| crystal | case | method | remark | nuclear quadrupole coupling constant C_Q of ¹⁷O [MHz] | EFG asymmetry parameter η |
|---|---|---|---|---|---|
| amorphous InGaZnO₄ generated with a cooling rate of 270 K/ps | O atom (bonded to 3 In and 1 Zn; 2.83 Å from the defect) at an O vacancy (charge +2; the missing O was bonded to 2 In and 2 Zn; nearest metals In at 2.4 Å, Zn at 2.4 Å, In at 2.4 Å, Zn at 2.5 Å and Zn at 3.2 Å) | r²SCAN | such values missed their lab check; a learned potential made the glass | -2.74 | 0.54 |